Simulation summary

Formula  Space group  Method  Highest polar longitudinal optical phonon frequency [cm⁻¹]
beta-MoO3  P21/c  DFT (r2SCAN)  1016
Na5ErMo4O16  I41/a  DFT (r2SCAN)  950
double perovskite MnNiBi2O6  P21/c  r2SCAN+U and HSE06  628
trigonal Be2MgAs2  P-3m1  DFT (r2SCAN)  506
tetragonal BeLiP  P4/nmm  DFT (r2SCAN)  638
rhombohedral InTe  R-3m  r2SCAN and r2SCAN+rVV10  167
orthorhombic LaB2O4F  Pbca  DFT (r2SCAN)  1582
monoclinic Mg3PdO8B2  C2/m  DFT (r2SCAN)  1483
CuNiFe4O8  C2/m  r2SCAN+U and HSE06  721
monoclinic Ba2CoO6H6  P21/c  r2SCAN+U and HSE06  3719
triclinic AuPdF5  P-1  r2SCAN and HSE06  624
monoclinic In2S5  Cc  r2SCAN and r2SCAN+rVV10  469
triclinic CaPO3F·2H2O  P-1  r2SCAN and r2SCAN+rVV10  3703
rhombohedral PtPdSr2O6  R-3  DFT (r2SCAN)  599
monoclinic CaH2P2O7  C2/c  DFT (r2SCAN)  2923
cubic Sr4NaB3N6  Im-3m  DFT (r2SCAN)  1746